First-principles data

HSE06 gives Al1 Ge1 La1 in P6$_3$/mmc (remark: doubtful) a density of states N(E) averaged over approximately E$_F$ ± 0.4 eV of 0.271 states/eV per atom. SG4 gives Bi1 Sb1 Sc2 Ti2 in I4mm a density of states N(E) averaged over approximately E$_F$ ± 0.4 eV of 1.093 states/eV per atom.